Computed values

At the RPBE+D4 level, diffusion of the Ti self-interstitial along the coincidence interface of C54 TiSi2(001) with two sheets of graphene (matched at 1:4 surface cells, rotated by 0.1°, graphene strained by -2.8% and -3.4%, with a the shortest axis and c the longest) (remark: the same calculation in r2SCAN missed its lab check; an idealized interface; the defect's lowest form includes an antisite, and might come apart; its dispersion energy is unsure; a path might leave an antisite behind) shows a minimum migration barrier over directions, relative to the bulk value of 1.41 eV and a migration barrier in the easiest direction minus the bulk's, plus the segregation energy of -2.46 eV.

At the RPBE level, diffusion of the Si self-interstitial along the coincidence interface of B20 CoSi(001) with Ta-terminated WC-type TaN(0001) (matched at 8:21 surface cells, rotated by 0°, TaN strained by -0.5% and -1.5%) (remark: the same calculation in r2SCAN missed its lab check; an idealized interface; a path might leave an antisite behind; not relaxed in its magnetic state; the defect's lowest form includes an antisite, and might come apart; the interface was relaxed in a higher electronic state) shows a minimum migration barrier over directions, relative to the bulk value of 1.24 eV and a migration barrier in the easiest direction minus the bulk's, plus the segregation energy of -2.89 eV.

According to RPBE, diffusion of the Co vacancy along the coincidence interface of B20 CoSi(001) with bcc Ta(110) (matched at 6:15 surface cells, rotated by 1°, Ta strained by 2.7% and -3.2%) (remark: the same calculation in r2SCAN missed its lab check; an idealized interface; not relaxed in its magnetic state; the saddle's electronic state is unsure; the interface was relaxed in a higher electronic state) has a minimum migration barrier over directions, relative to the bulk value of -0.27 eV and a migration barrier in the easiest direction minus the bulk's, plus the segregation energy of -0.95 eV.

At the RPBE level, diffusion of the Co vacancy along the coincidence interface of B20 CoSi(001) with Ti-terminated TiN(111) (matched at 6:15 surface cells, rotated by 0°, TiN strained by 1.5% and -2.4%) (remark: the same calculation in r2SCAN missed its lab check; an idealized interface; not relaxed in its magnetic state; the saddle's electronic state is unsure; the interface was relaxed in a higher electronic state) shows a minimum migration barrier over directions, relative to the bulk value of -0.53 eV and a migration barrier in the easiest direction minus the bulk's, plus the segregation energy of -0.73 eV.

At the PBEsol level, diffusion of the Al self-interstitial along the Σ9 (221)[1-10] symmetric tilt grain boundary in CsCl-type RuAl (remark: not checked against measurements; a path might leave an antisite behind; may depend on the cell's width; the defect's lowest form includes an antisite, and might come apart) shows a minimum migration barrier over directions, relative to the bulk value of 2.30 eV and a migration barrier in the easiest direction minus the bulk's, plus the segregation energy of -2.97 eV.

According to PBEsol, diffusion of the Si self-interstitial along the Σ11 (113)[1-10] symmetric tilt grain boundary in fluorite NiSi2 (remark: not checked against measurements; the defect's lowest form includes an antisite, and might come apart) has a minimum migration barrier over directions, relative to the bulk value of 0.37 eV and a migration barrier in the easiest direction minus the bulk's, plus the segregation energy of -2.69 eV.

At the RPBE level, diffusion of the Co self-interstitial along the Σ3 (112)[1-10] symmetric tilt grain boundary in fluorite CoSi2 (remark: not checked against measurements; a path might leave an antisite behind; not relaxed in its magnetic state) shows a minimum migration barrier over directions, relative to the bulk value of -0.70 eV and a migration barrier in the easiest direction minus the bulk's, plus the segregation energy of -1.00 eV.

According to RPBE+D4, diffusion of the Si vacancy along the coincidence interface of Pnma NiSi(010) with two sheets of graphene (matched at 4:21 surface cells, rotated by 12.6°, graphene strained by 2.4% and 1%) (remark: the same calculation in r2SCAN missed its lab check; an idealized interface; its dispersion energy is unsure) has a minimum migration barrier over directions, relative to the bulk value of 0.49 eV and a migration barrier in the easiest direction minus the bulk's, plus the segregation energy of -0.93 eV.

At the r²SCAN level, diffusion of the Al self-interstitial along the coincidence interface of RuAl(110) with Ta-terminated WC-type TaN(0001) (matched at 6:10 surface cells, rotated by 24.7°, TaN strained by 1.6% and -0.5%) (remark: this method missed its lab check; an idealized interface; the defect's lowest form includes an antisite, and might come apart; a path might leave an antisite behind) shows a minimum migration barrier over directions, relative to the bulk value of 0.71 eV and a migration barrier in the easiest direction minus the bulk's, plus the segregation energy of -0.47 eV.

At the RPBE level, diffusion of the Al vacancy along the coincidence interface of RuAl(110) with Si-terminated 3C-SiC(111) (matched at 13:20 surface cells, rotated by 16.1°, SiC strained by 0.8% and -1.3%) (remark: the same calculation in r2SCAN missed its lab check; an idealized interface; not relaxed in its magnetic state) shows a minimum migration barrier over directions, relative to the bulk value of 0.01 eV and a migration barrier in the easiest direction minus the bulk's, plus the segregation energy of -1.35 eV.

At the RPBE level, diffusion of the Sc self-interstitial along the coincidence interface of Al3Sc(111) with O-terminated α-quartz SiO2(0001) (matched at 3:4 surface cells, rotated by 30°, SiO2 strained by 1.7% and 1.7%) (remark: the same calculation in r2SCAN missed its lab check; an idealized interface; metastable, as the host can rebuild around the defect; a path might leave an antisite behind; may depend on the cell's width; the defect's lowest form includes an antisite, and might come apart; a lower structure may exist) shows a minimum migration barrier over directions, relative to the bulk value of 0.65 eV and a migration barrier in the easiest direction minus the bulk's, plus the segregation energy of -3.10 eV.

At the RPBE+D4 level, diffusion of the Al self-interstitial along the coincidence interface of NiAl(110) with two sheets of graphene (matched at 9:20 surface cells, rotated by 30°, graphene strained by 0.8% and -1.2%) (remark: the same calculation in r2SCAN missed its lab check; an idealized interface; its dispersion energy is unsure; the defect's lowest form includes an antisite, and might come apart) shows a minimum migration barrier over directions, relative to the bulk value of 0.43 eV and a migration barrier in the easiest direction minus the bulk's, plus the segregation energy of -4.24 eV.

At the r2SCAN+rVV10 level, diffusion of the Al self-interstitial along the coincidence interface of Al-terminated θ-CuAl2(001) with two sheets of graphene (matched at 3:20 surface cells, rotated by 15°, graphene strained by 3.5% and -0.4%) (remark: the same calculation in r2SCAN missed its lab check; an idealized interface; the defect's lowest form includes an antisite, and might come apart) shows a minimum migration barrier over directions, relative to the bulk value of -0.59 eV and a migration barrier in the easiest direction minus the bulk's, plus the segregation energy of -1.11 eV.